Simulation summary

compound, symmetry, case, functional, remark, result
Pt2CoMo, No. 123, -, PBEsol, -, formation energy from the elements -0.10 eV/atom
Cr3IrN, Pm-3m, -, AM05, -, magnetic moment per atom 0.00 μB per atom
Ir13Cr3, No. 38, -, TM, doubtful, magnetic moment per atom 0.29 μB per atom
ScSb2O4Cl, P4/mmm, -, HSE12, -, calculated Eg 2.19 eV
CoTeBr, P3m1, -, PET-OMat-S (machine-learned potential), doubtful: it includes the strain energy of another functional's geometry, formation energy from the elements -0.33 eV/atom
ordered Na0.75Li0.25S, No. 38, -, PBEsol, doubtful, average electron effective mass 0.68 m₀
strontium dioxide, No. 62, +1.5% (010) biaxial strain, DD-r2SCANH, -, calculated Eg 6.33 eV
ScIn3C3, P63/mmc, -, WC, -, calculated Eg 0.42 eV